Calculated properties

CaOsPtSi2 (I-4m2); TM; reflectance at 589 nm: 51.76 %; n at 589 nm: 3.120; extinction coefficient κ (λ = 589 nm): 2.983; n at 193 nm: 2.046; extinction coefficient κ (λ = 193 nm): 1.810
Cu5Co7 (P3m1); DFT (LDA) (remark: doubtful: it includes the strain energy of another functional's geometry); ΔHf: 0.1 eV/atom
Ti2AlRuN4 (P-6m2); DFT-r2SCAN; calculated density: 6.066 g/cm³; nearest-neighbor distance averaged over all atoms: 2.082 Å; cell parameter a: 2.880 Å; c: 10.67 Å; average of the 6 shortest interatomic distances from the Al site: 2.085 Å
trigonal GeSb4Te7, +3% shear strain between [0001] and [1-100]; rev-vdW-DF2; E(ε) − E(0): 3.186 meV per atom; τ: 1.098 GPa